crystal & space group & functional & volume [Å³/atom] \\
\hline
rhombohedral As4 Ga3 In2 Sb1 & R3m, No. 160 & PET-MAD-S 1.6 (machine-learned potential) & 26 \\
Na2LiInBr2Cl4 & P1 & PET-OMat-S (machine-learned potential) & 28 \\